ordered AlSb0.5As0.5 (P-4m2), Fe interstitial, an ordered alloy by r2SCAN+rVV10 → Bader charge of the Fe atom in charge state +1 0.30 e, Bader charge of the Fe atom in charge state 0 -0.02 e
(01-12) FeF3 at the fivefold site, top Fe atom (originally bonded to 5 F) carrying 1 CH3 (the surface has 1 F fewer), 1.33 nm² cell by r2SCAN+rVV10 (remark: its electronic state is in doubt) → Bader atomic charge of Fe 1.95 e, Σq_Bader over the ligands 0.20 e, outward displacement of the Fe atom 0.20 Å, shortest Fe–surface bond length 1.88 Å, number of bonds still linking the Fe atom to the surface 5